DFT results

Crystal  Space group  System  Theory  Remark  Result
alpha-tin(II) oxide  No. 129  Ce atom occupying a Sn lattice site  DD-RSH-CAM  this charge state isn't settled  distance from the Ce atom to its nearest neighbour, O (charge +1) 2.31 Å; displacement of the Ce atom from the lattice site (charge +1) 0.06 Å
tetragonal perovskite barium metatitanate  -  Ce atom occupying a Ba lattice site  hybrid DFT (HSE06)  the perfect host is probably unstable at 0 K  distance from the Ce atom to its nearest neighbour, O (charge +2) 2.18 Å; displacement of the Ce atom from the lattice site (charge +2) 0.59 Å; distance from the Ce atom to its nearest neighbour, O (charge +1) 2.48 Å; displacement of the Ce atom from the lattice site (charge +1) 0.25 Å